According to DD-PBE0 on HSE06 geometries, As on N's site next to a vacancy of Ga in wurtzite GaN (P63mc) (charge -2, spin 1/2, about Cs symmetry, nucleus: Ga with 4 N at 1.87 to 1.98 Å, 3.09 Å from the atom with the most spin, mean of 3 alike) (remark: the isotropic part lacks core polarization) has a ⁶⁹Ga isotropic hyperfine coupling of -17.9 MHz and an axial hyperfine coupling constant b of ⁶⁹Ga (with A∥ = a + 2b) of 0.44 MHz.
At the r2SCAN on HSE06 geometries level, Co on Ga's site in beta-Ga2O3 (C2/m) (charge +1, spin 1/2, on the Ga site with 6 O at a mean 2.00 Å, about Cs symmetry, nucleus: Ga with 4 O at 1.82 to 1.90 Å, 3.3 Å from the atom with the most spin) (remark: the isotropic part lacks core polarization; in a test radical the isotropic part was over 25% off the all-electron value) shows a ⁶⁹Ga isotropic hyperfine coupling of 7.70 MHz and an axial hyperfine coupling constant b of ⁶⁹Ga (with A∥ = a + 2b) of 1.90 MHz.
According to r2SCAN on HSE06 geometries, an Al–vacancy defect pair (Al$_{\mathrm{Ga}}$–V$_{\mathrm{Zn}}$) in InGaZnO$_4$ (P2/m) (Ga and Zn ordered in rows, charge -1, spin 1/2, about C1 symmetry, nucleus: Ga with 4 O at 1.83 to 1.89 Å, 2.39 Å from the atom with the most spin) (remark: this charge is never the stable one; the isotropic part lacks core polarization; in a test radical the isotropic part was over 25% off the all-electron value) has a ⁶⁹Ga isotropic hyperfine coupling of -53.2 MHz and an axial hyperfine coupling constant b of ⁶⁹Ga (with A∥ = a + 2b) of 0.96 MHz.